Calculated properties

At the PBEsol level, the (110) face of neptunium(IV) chloride in I4₁/amd (film 14.5 angstroms in thickness) shows a largest spin moment on one atom of 3.126 μB.